Computed values

Cd1 Pb1 S2 Sn4 Te4 [#8] was studied in GGA-PBEsol, where its calculated lowest direct bandgap equals 0.433 eV. Within LDA, Mn2CSb [P63/mmc] (on the lattice of Nb2CSb) is found to have a total magnetic moment per atom of 1.2 μ_B/atom.